DFT results

Crystal & Symmetry & Case & Method & Result \\
\hline
monoclinic PdMnAsO$_{6}$ & C2/c & temperature: 300 K & r2SCAN+U & median group speed of heat-carrying modes in the direction of poorest heat conduction 1.9 km/s; median relaxation time τ of the heat carriers in the most thermally resistive direction 11 ps \\
orthorhombic NbOF$_{3}$ & Aem2 & temperature: 300 K & r2SCAN+rVV10 & median group speed of heat-carrying modes in the direction of poorest heat conduction 1.5 km/s; median relaxation time τ of the heat carriers in the most thermally resistive direction 2.7 ps \\
orthorhombic GaMnSe$_{3}$ & Cmc2$_{1}$ & temperature: 600 K & r2SCAN+rVV10 & median group velocity of heat-carrying phonons along the direction of highest thermal conductivity 1.5 km/s; median relaxation time of heat-carrying phonons along the highest-κ direction 5.1 ps \\
CuNiGaF6 & P-31c & at 300 K & r2SCAN+U & median group speed of heat-carrying modes in the direction of poorest heat conduction 1.2 km/s; median relaxation time τ of the heat carriers in the most thermally resistive direction 3.1 ps \\
Ag3BiCd2O6 & C2/m & at 300 K & r²SCAN & median group velocity of heat-carrying phonons along the direction of highest thermal conductivity 3.2 km/s; median relaxation time of heat-carrying phonons along the highest-κ direction 47 ps \\
orthorhombic BaP$_{4}$Te$_{2}$ & Pnma & temperature: 300 K & r2SCAN+rVV10 & median group velocity of heat-carrying phonons along the direction of highest thermal conductivity 2.2 km/s; median relaxation time of heat-carrying phonons along the highest-κ direction 6.4 ps \\
RbFeS2 & C2/c & at 300 K & r2SCAN+rVV10 & median group speed of heat-carrying modes in the direction of poorest heat conduction 1.4 km/s; median relaxation time τ of the heat carriers in the most thermally resistive direction 6.5 ps \\
MnPtSe4 & C2/m & at 300 K & r2SCAN+rVV10 & median group velocity of heat-carrying phonons along the direction of highest thermal conductivity 1.8 km/s; median relaxation time of heat-carrying phonons along the highest-κ direction 21 ps \\
tetragonal Pb$_{2}$BaBrF$_{5}$ & P4/nmm & temperature: 300 K & r²SCAN & median group velocity of heat-carrying phonons along the direction of highest thermal conductivity 1.3 km/s; median relaxation time of heat-carrying phonons along the highest-κ direction 4.1 ps \\
hexagonal MoZnN$_{2}$ & P6$_{3}$/mmc & temperature: 300 K & r²SCAN & median group velocity of heat-carrying phonons along the direction of highest thermal conductivity 3.0 km/s; median relaxation time of heat-carrying phonons along the highest-κ direction 3.1 ps \\
rhombohedral RhGeTe$_{3}$ & R$\bar{3}$ & temperature: 300 K & r2SCAN+rVV10 & median group speed of heat-carrying modes in the direction of poorest heat conduction 1.1 km/s; median relaxation time τ of the heat carriers in the most thermally resistive direction 130 ps \\
orthorhombic CoSbS$_{3}$ & Pnma & temperature: 300 K & r²SCAN & median group speed of heat-carrying modes in the direction of poorest heat conduction 1.7 km/s; median relaxation time τ of the heat carriers in the most thermally resistive direction 19 ps \\